Simulation summary

Q: What does DD-PBE0 on HSE06 geometries give for the zinc–nitrogen complex (ZnIn–NO) in bixbyite indium oxide (Ia-3, #206) (S = 1/2 center of charge +3 and roughly C1 symmetry, on the In site coordinated by 6 O at 2.19 Å on average)?
A: The net spin on all the In atoms is 0.03 electrons, the net spin on all the N atoms is 0.59 electrons, the net spin on all the O atoms is 0.36 electrons and the net spin on all the Zn atoms is 0.03 electrons.